Calculated properties

When the Si–Si complex (Si_{C}–Si_{C}) in 4H-SiC (4H polytype, charge 0, Cs symmetry) is calculated with PBEsol at r2SCAN's lattice, the average Si–Si bond length over 4 bonds to the defect Si is 2.158 Å.